Crystal & Symmetry & System & Theory & Remark & Lowest principal value of the elastic dipole (positive if it expands the crystal) (charge -1, Fermi level at the valence band top) [eV] & Middle principal value of the elastic dipole (positive if it expands the crystal) (charge -1, Fermi level at the valence band top) [eV] & Highest principal value of the elastic dipole (positive if it expands the crystal) (charge -1, Fermi level at the valence band top) [eV] \\
\hline
IGZO & #10 & N$_{O}$ defect, with its cations ordered, in its lowest form at each charge & HSE06 & not checked against measurements & -0.3 & 2.9 & 3.5 \\